DFT results

Compound	Space group	System	Functional	Remark	Result
trigonal Zn6SSe3Te2	No. 156	-	r2SCAN meta-GGA	-	enthalpy of formation -0.73 eV per atom
Ru3Ni	P-6m2	+1% biaxial strain in the (0001) plane	DFT (PBE)	-	average volume per atom 13.4 Å³ per atom
hcp zinc	-	-	DFT (PBE)	-	minimum optical phonon frequency ω_min at the Γ point (imaginary modes negative) 67.29 cm⁻¹
hexagonal ZrMoS4	No. 187	-	PBE+D3(BJ)	without LO-TO splitting	top zone-centre optical mode 425 cm⁻¹